With PBEsol on rescaled r²SCAN geometries, we obtain for a suspended 0.43 nm diameter [110]-oriented nanowire of tetragonal niobium arsenide (I4$_{1}$md) (4 atoms per repeat, as Nb2As2) a Fermi-level DOS per atom of 0.568 states/(eV atom). Calculations on a free-standing 1.75 nm thick (0001) film of MoP (P-6m2) (11 atomic layers, both faces Mo-terminated, with 5.5 H atoms/nm² adsorbed in an ordered layer on the top face) with PBEsol on rescaled r²SCAN geometries yield a density of states at the Fermi energy per conductor atom of 0.566 states/(eV atom). With r²SCAN, we obtain for a freestanding 0.69 nm thick membrane with (100) surface orientation, made of cubic zirconium mononitride (Fm-3m) (3 atomic layers) a Fermi-level DOS per atom of 0.329 states/(eV atom). Calculations on a freestanding 0.62 nm thick membrane with (111) surface orientation, made of cubic nickel disilicide (Fm-3m) (6 atomic layers, both faces Si-terminated and cut 0.78 Å above the next Ni layer) with RPBE on rescaled r²SCAN geometries (remark: a slightly lower magnetic state may exist) yield a Fermi-level DOS per atom of 0.735 states/(eV atom).